Calculated properties

infinite-layer SrCuO2 (P4/mmm), -1.5% uniaxial strain along [001] by rMS-RPBEl -> DOS near EF (about ±0.2 eV) 0.180 states/eV per atom, Fermi-surface average of vF 6.800 10⁵ m/s, E_strained − E_unstrained 1.798 meV atom⁻¹, longitudinal stress in uniaxial tension (+) or compression (−) -2.557 GPa
Nb₅Te₄ (I4/m, tetragonal), +1% biaxial strain in the (001) plane, other dimensions held by SOGGA11 -> DOS near EF (about ±0.2 eV) 0.629 states/eV per atom
BaCoC₂O₆ (R3̄m, rhombohedral), spins ferromagnetic by r2SCAN -> a 5.029 Å, unit cell dimension c 16.66 Å, theoretical density 4.317 g/cc, mean nearest-neighbour (NN) spacing 1.527 Å
Cs2PbCl4 (C2/m) by N12 (remark: doubtful: it relaxed to a cell whose proportions differ from the given one's by over 8%; without LO-TO splitting) -> top zone-centre optical mode 211 cm^-1
CsRbNaAs (P6₃mc, hexagonal), at 1 GPa by LDA (remark: doubtful: the gap is so narrow that the bands may be inverted) -> hole effective mass (harmonic mean over directions) 0.980 m_e
C₂P₂O₆S₂ (C2/c, monoclinic), at 6 GPa by HSE06+D3(BJ) -> calculated direct band gap 2.783 eV
Y₂Ni₈SiGe (Immm, orthorhombic), +2% biaxial strain in the (001) plane by r2SCAN -> DOS near EF (about ±0.4 eV) 0.628 states/eV per atom, E_strained − E_unstrained 9.487 meV atom⁻¹, mean in-plane stress σ∥ (positive = tensile) 5.422 GPa
Sr2Ni4Mg3Zn3 (Cmmm) by LDA (VWN) -> calculated VBM–CBM gap 0.00 eV